Calculated properties

According to HSE06 ΔSCF on r2SCAN+rVV10 geometries, a Cl atom (bonded to Al, and to Al of the surface; Cl-Al 2.56 Å, Cl-surface Al 2.21 Å) of intact adsorbed AlCl3 on (0001)-oriented AlN with three-quarters of a monolayer of fluorine atoms, referenced to the topmost aluminum layer (areal coverage of 1.00 per square nanometer) (remark: not checked against measurements; the slab has an unscreened polarization field; partly dissociated, with a bond stretched by over 18%; at best metastable, as a reacted form is lower; a bond of the surface opens) has a core-level Cl 2p3/2 binding-energy shift (relative to Cl bonded to Al in gaseous AlCl3) of -1.12 eV.
According to r2SCAN ΔSCF on r2SCAN+rVV10 geometries, a surface Ti atom (bonded to 5 O, and to N of the adsorbate; 0.7 Å below the adsorbate-free surface's top heavy atom) beside the adsorbed product of the step Hf(NMe2)3* → Hf(NMe2)2* + NMe2* (earlier: Hf(NMe2)4 dissociates at its bond to NMe2) on clean (101) face of TiO<sub>2</sub> in the anatase structure (areal coverage of 0.86 per square nanometer) (remark: its lab check passed, but had no case like this; the product may have lower forms; less sure for a transition metal in a compound) has an initial-state part of the Ti 2p3/2 shift (relative to the substrate's own line) of -0.44 eV.
According to ωB97M-V/SMD//B3LYP-D4, the aqueous cleavage of the Si-Si bond of Si(OH)3-SiH2CH3 (a cluster model of carbon-doped silicon) by water (in neat water with 3 additional explicit waters, associative route) (remark: this method missed its lab check) has a Gibbs energy of the reactant complex relative to the separated reactants (25 °C) of 13.8 kJ/mol, a Gibbs energy of the first transition state relative to the separated reactants (Si-O forms and 3 H transfers, 25 °C) of 109.4 kJ/mol, a Gibbs energy of the intermediate relative to the separated reactants (adduct, 25 °C) of 52.2 kJ/mol, a Gibbs energy of the second transition state relative to the separated reactants (Si-Si breaks and 4 H transfers, 25 °C) of 122.5 kJ/mol and a Gibbs energy of the product complex relative to the separated reactants (25 °C) of -105.7 kJ/mol.
At the HSE06 level, an O vacancy near the Al<sub>2</sub>O<sub>3</sub>/Ga-terminated GaAs(001) interface (5.9 Å into the amorphous Al2O3 from interface 2, the lower cation-terminated (001) face of GaAs against Al2O3, at a site bonded to 3 Al) (remark: one site in one model; this method missed its lab check) shows an isotropic Al-27 hyperfine coupling of the atom with the most spin (charge state +1) of 782.9 MHz.